## ordered K0.5Na0.5PO3 (space group P1, #1)
r2SCAN+rVV10 results
ε_s: 6

## Na2Sn2O3 (space group P1, #1)
r2SCAN meta-GGA results
ε_s: 10

## Na2SiP2 (space group Ibam)
r2SCAN+rVV10 results
ε_s: 13

## Sc2O2S (scandium oxysulphide) (space group P63/mmc, #194)
r2SCAN meta-GGA results
ε_s: 17